Ba2Rh3IrSn4 [#115], neutral Rh vacancy (V_{Rh}) (4-fold site), 30-atom cell, chemical potentials of the pure elements by r2SCAN+SOC (remark: doubtful: it includes the strain energy of another functional's geometry) -> formation energy 0.86 eV
AuCu6Sn5 [#187], neutral Au-on-Sn antisite defect (Au_{Sn}) (site 3 of 3), 36-atom cell, chemical potentials of the pure elements by r²SCAN -> formation energy 0.43 eV
Ru4IrNiAl6 [P4mm], neutral Al vacancy (site 1 of 6), 48-atom cell, from the pure elements by r²SCAN -> formation energy 4.45 eV
TiV3C2P2 [#156], neutral P vacancy (Vac_{P}) (next to 3 Ti and 3 V), 32-atom cell, chemical potentials of the pure elements by HSE (remark: doubtful: it includes the strain energy of another functional's geometry) -> formation energy 2.73 eV
UNi2P2 [#139], neutral P-on-Ni antisite defect (P_{Ni}), 25-atom cell, chemical potentials of the pure elements by HSE (remark: doubtful: it includes the strain energy of another functional's geometry) -> formation energy 3.14 eV
Ga5AlP6 [#25], neutral Al-on-P antisite defect (Al_{P}) (site 2 of 4), 24-atom cell, chemical potentials of the pure elements by GGA-PBEsol (remark: doubtful) -> formation energy 2.94 eV
In2Al5P4As3 [R3m], neutral As vacancy (site 3 of 3), 42-atom cell, from the pure elements by r²SCAN -> formation energy 2.36 eV
MgY5Sc4 [#123], neutral Y vacancy (V_{Y}) (site 3 of 3), 40-atom cell, chemical potentials of the pure elements by r²SCAN (remark: doubtful: it includes the strain energy of another functional's geometry) -> formation energy 1.85 eV